With r2SCAN on HSE06 geometries, we obtain for a nearest-neighbor $\mathrm{H_{i}}$–$\mathrm{Fe_{i}}$ pair in diamond cubic silicon (Fd-3m, no. 227) (charge +1, spin 1, about Cs symmetry, nucleus: Si with 1 H at 1.72 Å, 1 Fe at 2.30 Å and 4 Si at 2.35 to 2.55 Å, 2.3 Å from the atom with the most spin) (remark: the isotropic part lacks core polarization) an isotropic hyperfine constant a(²⁹Si) of 16.0 MHz and an anisotropic ²⁹Si hyperfine constant b (A∥ = a + 2b) of -2.60 MHz.

Calculations on a nearest-neighbor $\mathrm{V_{C}}$–$\mathrm{P_{C}}$ pair in 4H-silicon carbide (4H polytype, charge 0, spin 1/2, on the hexagonal site of C and the quasi-cubic site of C, about Cs symmetry, nucleus: Si with 3 C at 1.90 to 1.92 Å, with the most spin, mean of 2 alike) with HSE (remark: this charge is never the stable one; the isotropic part lacks core polarization) yield an isotropic hyperfine constant a(²⁹Si) of -269 MHz and an anisotropic ²⁹Si hyperfine constant b (A∥ = a + 2b) of -28.4 MHz.

With HSE, we obtain for the $\mathrm{B_{Si}}$ defect in low quartz (silica) (charge +1, spin 1, about C2 symmetry, nucleus: Si with 4 O at 1.60 to 1.66 Å, 3.55 Å from the atom with the most spin, mean of 2 alike) (remark: a lower, rearranged state exists; HSE06, which gave the structure, may spread the hole too far; the isotropic part lacks core polarization) an isotropic hyperfine constant a(²⁹Si) of 1.79 MHz and an anisotropic ²⁹Si hyperfine constant b (A∥ = a + 2b) of -0.76 MHz.

With PBEsol on HSE06 geometries, we obtain for the $\mathrm{Y_{Si}}$ defect in beta-silicon nitride (charge 0, spin 1/2, about Cs symmetry, nucleus: Si with 4 N at 1.70 to 1.73 Å, 1.73 Å from the atom with the most spin) (remark: the isotropic part lacks core polarization) an isotropic hyperfine constant a(²⁹Si) of 14.7 MHz and an anisotropic ²⁹Si hyperfine constant b (A∥ = a + 2b) of 0.41 MHz.